Boltzmann equation in PET-MAD, on a structure that the potential relaxed and DFT didn't gives LaAgTe$_2$ [P2$_1$2$_1$2$_1$] (temperature: 300) a direction-averaged lattice thermal conductivity at room temperature from the phonon BTE with a machine-learning interatomic potential of 0.84 W/(m K), a lattice thermal conductivity along the most conductive direction at room temperature from the Boltzmann transport equation with a machine-learned potential of 0.93 W/(m K), a lattice contribution to the thermal conductivity at room temperature, minimized over direction (Boltzmann equation, ML interatomic potential) of 0.77 W/(m K), a lattice thermal conductivity anisotropy ratio κ$_{max}$/κ$_{min}$ at room temperature (BTE, machine-learned potential) of 1.21, a direction-averaged LTC in the isotopically pure limit at room temperature (MLP-based phonon BTE) of 0.84 W/(m K) and an avg. phonon linewidth/frequency (300 K, BTE, ML potential) of 4.3 %.

HSE06 hybrid DFT gives ZrPbTl$_2$S$_4$ [C2/c] a theoretical electronic band gap of 1.49 eV.

r2SCAN meta-GGA gives Li2GeWN4 [Pmn21] a crystallographic density D$_x$ of 5.78 g/cc, a ΔE vs. competing phases of 34 meV/atom and a cohesive energy per atom of 4.89 eV per atom.

r2SCAN meta-GGA gives TcReTa$_2$ [P4/mmm] a crystallographic density D$_x$ of 16.69 g/cc, a ΔE vs. competing phases of 0 meV/atom, a cohesive energy per atom of 7.97 eV per atom and a density of states at the Fermi energy of 0.20 per eV per atom.

r2SCAN meta-GGA gives GaBaGe [P-6m2] an α$_{sol}$ (flat surface) of 57 %, a LSPR quality factor −ε′/ε″ (λ = 250 nm) of 0.08, a reflectance R at λ = 250 nm of 43 % and a visible light transmittance of a film 10 nm thick of 29 %.

r2SCAN meta-GGA gives RuMg$_2$H$_6$ [R-3] a crystallographic density D$_x$ of 3.56 g/cc, a ΔE vs. competing phases of -95 meV/atom and a cohesive energy per atom of 3.04 eV per atom.

r2SCAN+rVV10 predicts that Hg$_5$CsCl$_{11}$ [C2/m] has a crystallographic density D$_x$ of 5.38 g/cc, a ΔE vs. competing phases of -6 meV/atom and a cohesive energy per atom of 2.16 eV per atom.

r2SCAN meta-GGA predicts that PbPd$_5$Li$_2$ [P4/mmm] has a crystallographic density D$_x$ of 10.47 g/cc, a ΔE vs. competing phases of 61 meV/atom, a cohesive energy per atom of 3.63 eV per atom and a density of states at the Fermi energy of 0.30 per eV per atom.